Simulation summary

According to DFT (r2SCAN), the (0001) TaVHgC surface (P-3m1) (remark: on (0001), next to Hg) has a r²SCAN barrier height E_b for dissociative chemisorption of gaseous H2O of 1.60 eV, a r2SCAN activation energy for dissociation of adsorbed H2O of 1.81 eV, an E_TS(H2O dissociation, r²SCAN) of 1.60 eV and an adsorption energy ΔE_ads of H2O dissociated into neighboring fragments, calculated with r2SCAN of 0.96 eV.

According to DFT (r2SCAN), the (0001) MgPd3TlSb surface (P3m1) (remark: on the Tl side of (0001), nearest to Mg and Pd) has a r²SCAN barrier height E_b for dissociative chemisorption of gaseous H2O of 0.54 eV, a r2SCAN activation energy for dissociation of adsorbed H2O of 0.75 eV, an E_TS(H2O dissociation, r²SCAN) of 0.54 eV and an adsorption energy ΔE_ads of H2O dissociated into neighboring fragments, calculated with r2SCAN of -0.04 eV.

According to DFT (r2SCAN), the (11-20) Ti3Co4Ga surface (R-3m) (remark: on (11−20), with the saddle 0.54 eV below the gas) has a r²SCAN barrier height E_b for dissociative chemisorption of gaseous H2O of 0.00 eV.

According to DFT (r2SCAN), the (121) Pt3Si surface (Immm) (remark: on (121), next to Pt) has a r²SCAN barrier height E_b for dissociative chemisorption of gaseous H2O of 0.33 eV, a r2SCAN activation energy for dissociation of adsorbed H2O of 1.00 eV, an E_TS(H2O dissociation, r²SCAN) of 0.33 eV and an adsorption energy ΔE_ads of H2O dissociated into neighboring fragments, calculated with r2SCAN of 0.13 eV.

At the DFT (r2SCAN) level, the (001) TaW2Pd surface (P4/nmm) (remark: on (001), O next to Pd, H to Pd and Ta) shows a r²SCAN barrier height E_b for dissociative chemisorption of gaseous H2O of 0.45 eV, a r2SCAN activation energy for dissociation of adsorbed H2O of 0.94 eV and an E_TS(H2O dissociation, r²SCAN) of 0.45 eV.

According to DFT (r2SCAN), the (112) Co3Ir4Al surface (P4/mmm) (remark: on (112), with the saddle 0.01 eV below the gas) has a r²SCAN barrier height E_b for dissociative chemisorption of gaseous H2O of 0.00 eV.

At the DFT (r2SCAN) level, the (0001) surface of Ni9Pt7 (R-3m) (remark: on the Ni3Pt side of (0001), with the saddle 0.18 eV below the gas) shows a r²SCAN barrier height E_b for dissociative chemisorption of gaseous H2O of 0.00 eV.

According to DFT (r2SCAN), the (001) In33Bi31O surface (Pm) (remark: on the second side of (001), O next to In, H to O) has a r²SCAN barrier height E_b for dissociative chemisorption of gaseous H2O of 0.46 eV, a r2SCAN activation energy for dissociation of adsorbed H2O of 0.64 eV, an E_TS(H2O dissociation, r²SCAN) of 0.46 eV and an adsorption energy ΔE_ads of H2O dissociated into neighboring fragments, calculated with r2SCAN of 0.40 eV.